{"formula": "VOsBe2", "sg": "I4/mmm, No. 139", "xc": "r²SCAN", "E_form [eV per atom]": -0.15}
{"formula": "Ti2VO5", "sg": "Cmcm, No. 63", "xc": "HSE", "E_form [eV per atom]": -3.03}
{"formula": "Zr19C16As4", "sg": "C2/m, No. 12", "xc": "r²SCAN", "E_form [eV per atom]": -1.00}
{"formula": "ZrV2O7", "sg": "Pa-3, No. 205", "xc": "HSE", "E_form [eV per atom]": -2.80}
{"formula": "V4Pd2C3", "sg": "P-3m1, No. 164", "xc": "LDA", "E_form [eV per atom]": -0.51}
{"formula": "Ta5SeS2", "sg": "P4mm, No. 99", "xc": "r²SCAN+D4", "E_form [eV per atom]": -0.67}
{"formula": "CeZr2C2N", "sg": "P4/nmm, No. 129", "xc": "GGA-PBEsol", "E_form [eV per atom]": -1.08}
{"formula": "Na2CeHgF8", "sg": "P4/nmm, No. 129", "xc": "r²SCAN", "E_form [eV per atom]": -3.09}
{"formula": "InTe2Se", "sg": "P2_1/m, No. 11", "xc": "r²SCAN+rVV10", "E_form [eV per atom]": -0.29}
{"formula": "BaHfP2", "sg": "I-42d, No. 122", "xc": "r²SCAN", "E_form [eV per atom]": -1.12}
{"formula": "KZr2Se3S", "sg": "Cmcm, No. 63", "xc": "r²SCAN+rVV10", "E_form [eV per atom]": -1.60}
{"formula": "Sc5Te4Se4", "sg": "P-1, No. 2", "xc": "r²SCAN+rVV10", "E_form [eV per atom]": -1.57}
{"formula": "Pb8Mo7O28(AsO4)", "sg": "P-4", "xc": "r²SCAN", "E_form [eV per atom]": -1.87}
{"formula": "Hf3Zr9O4", "sg": "R32", "xc": "r²SCAN", "E_form [eV per atom]": -1.51}
{"formula": "ZrW2O8", "sg": "C2, No. 5", "xc": "r²SCAN+rVV10", "E_form [eV per atom]": -2.63}
{"formula": "Sc4Se3SCl4", "sg": "Cmm2, No. 35", "xc": "r²SCAN+D4", "E_form [eV per atom]": -2.23}
{"formula": "Rb2Si4O9", "sg": "P6_3/m, No. 176", "xc": "r²SCAN", "E_form [eV per atom]": -2.85, "expt.": "Rb2Si4O9 (phase not stated): formation enthalpy = -980.8 kcal/mol, or -2.835 eV/atom (single crystal, 298 K)"}
{"formula": "Na2Ti6O11", "sg": "C2/m", "xc": "r²SCAN", "E_form [eV per atom]": -3.00}
{"formula": "Ba3(P2S6)S", "sg": "P6_3, No. 173", "xc": "r²SCAN+rVV10", "E_form [eV per atom]": -1.38}
{"formula": "Li2Be7Nb2O11", "sg": "R3m, No. 160", "xc": "r²SCAN", "E_form [eV per atom]": -2.79}
{"formula": "Zr2Au2C", "sg": "P-3m1, No. 164", "xc": "r²SCAN", "E_form [eV per atom]": -0.68}
{"formula": "Y4Rh3Pd9", "sg": "Pm-3m, No. 221", "xc": "r²SCAN", "E_form [eV per atom]": -0.75}
{"formula": "ordered Cu2W0.25Mo0.75Te4", "sg": "P-4m2, No. 115", "xc": "r²SCAN+rVV10", "E_form [eV per atom]": -0.10}
{"formula": "KNb4Si8N16", "sg": "P-6m2, No. 187", "xc": "r²SCAN", "E_form [eV per atom]": -1.19}
{"formula": "ZnIn11N12", "sg": "P31m, No. 157", "xc": "r²SCAN", "E_form [eV per atom]": -0.03}
{"formula": "Er2RhSi3", "sg": "Fmmm, No. 69", "xc": "r²SCAN+rVV10", "E_form [eV per atom]": -0.99}
{"formula": "Si6O5(PO4)5", "sg": "P1, No. 1", "xc": "r²SCAN", "E_form [eV per atom]": -2.58}
{"formula": "N-Nb2O5", "sg": "C2/m, No. 12", "xc": "r²SCAN", "E_form [eV per atom]": -2.90, "expt.": "Nb2O5 (phase not stated): formation enthalpy = -1905 kJ/mol (298 K)"}
{"formula": "ScRuB2", "sg": "Pnma, No. 62", "case": "no spin", "xc": "r²SCAN", "E_form [eV per atom]": -0.76}
{"formula": "Cu27Pb2Sn24Sb4", "sg": "C2/m, No. 12", "xc": "r²SCAN", "E_form [eV per atom]": 0.04}
{"formula": "AgTaF6", "sg": "P42/mcm", "xc": "r²SCAN", "E_form [eV per atom]": -2.97}
{"formula": "Na3V(SO4)3", "sg": "R-3, No. 148", "xc": "r²SCAN", "E_form [eV per atom]": -1.91}